DFT results

crystal  symmetry  case  functional  calculated minimum vertical band gap [eV]
ordered Cd₀.₆Zn₀.₄Se₀.₈Te₀.₂  Cm  (010) surface plane, 4.3 Å thin film  PBE+D3  2.326